## Pt(001)/P4mm-KNbO3(001)/Pt(001) junction in short circuit, 16 cation-plane slab terminated by NbO2 at the bottom and KO at the top, Pt electrodes (fcc) strained in-plane to the film, abrupt interfaces, single domain, P up (away from the bottom interface), planes counted starting at the interface P points away from
r2SCAN+rVV10 results
remark: not checked against measurements
out-of-plane polar cation-anion offset in cation plane 13: 0.16 Å
out-of-plane polar cation-anion offset in cation plane 14: 0.09 Å
out-of-plane polar cation-anion offset in cation plane 15: 0.18 Å
out-of-plane polar cation-anion offset in cation plane 16: -0.15 Å

## Cr(001)/P4mm-PbZr0.5Ti0.5O3(001)/Cr(001) junction in short circuit, 17 cation planes thick, ending in (Zr,Ti)O2, ordered alloy, bcc Cr strained to fit the film, abrupt single-domain model, planes counted from the interface that the polarization points away from
r2SCAN+rVV10 results
remark: not checked against measurements
out-of-plane polar cation-anion offset in cation plane 13: 0.34 Å
out-of-plane polar cation-anion offset in cation plane 14: 0.46 Å
out-of-plane polar cation-anion offset in cation plane 15: 0.34 Å
out-of-plane polar cation-anion offset in cation plane 16: 0.48 Å
out-of-plane polar cation-anion offset in cation plane 17: 0.22 Å

## a shorted capacitor of tetragonal (P4mm) PbZr0.5Ti0.5O3 (001) between Ir-ended IrAl(001) electrodes, 16 cation planes thick, ending in (Zr,Ti)O2 below and PbO above, ordered alloy, CsCl-type IrAl strained to fit the film, abrupt single-domain model, polarized away from the top interface, planes counted from the interface that the polarization points away from
r2SCAN+rVV10 results
remark: not checked against measurements; the electrode is strained by up to 5.7%
out-of-plane polar cation-anion offset in cation plane 13: 0.40 Å
out-of-plane polar cation-anion offset in cation plane 14: 0.30 Å
out-of-plane polar cation-anion offset in cation plane 15: 0.37 Å
out-of-plane polar cation-anion offset in cation plane 16: 0.31 Å